First-principles data

InF<sub>3</sub> (indium trifluoride) (Pm-3m) was studied in HSEsol, where its theoretical VBM–CBM gap equals 5.75 eV. Experimentally, InF3 (R-3c) has a band gap of 8.2 eV.

tetragonal zirconium(IV) oxide was studied in LDA, where its theoretical VBM–CBM gap equals 4.00 eV. Measurements on ZrO2 (P42/nmc) find a band gap of 5.8 eV (tetragonal).

SnSi2C3 (P3m1) was studied in GW (G₀W₀@PBE), where its theoretical VBM–CBM gap equals 1.14 eV.

Within PBE, Co<sub>4</sub>Cu<sub>3</sub> (P3m1) ([1-100]–[11-20] shear strain: +4.5%) is found to have a theoretical VBM–CBM gap of 0.00 eV.